First-principles data

1. LaPtAu$_{3}$ (No. 44): optB88-vdW (remark: doubtful: it includes the strain energy of another functional's geometry) energy of mixing from LaAu4 and LaPt4 in the I4/mmm structure -7.401 meV/atom